Calculated properties

LiAlC (F$\bar{4}$3m), temperature: 300, carriers: electrons, doping: 19 | r2SCAN | thermoelectric power factor (PF) anisotropy ratio, best/worst axis, with electron doping optimised for the best axis (AMSET, T = 300 K) 1.0 | zT_max (n-type, 300 K, assumed κ$_{lat}$) 0.63 | CBM deformation potential E$_{def}$ 2.8 eV | ε$_{∞}$ used in AMSET 6.7 | ε$_{static}$ as supplied to AMSET 11.9
CaGa$_{2}$O$_{4}$ (P2$_{1}$/m), temperature: 300, carriers: electrons, doping: 19 | r2SCAN | thermoelectric power factor (PF) anisotropy ratio, best/worst axis, with electron doping optimised for the best axis (AMSET, T = 300 K) 1.1 | zT_max (n-type, 300 K, assumed κ$_{lat}$) 0.09 | CBM deformation potential E$_{def}$ 5.9 eV | ε$_{∞}$ used in AMSET 3.5 | ε$_{static}$ as supplied to AMSET 11.8 | effective polar optical phonon energy ħω_po 71 meV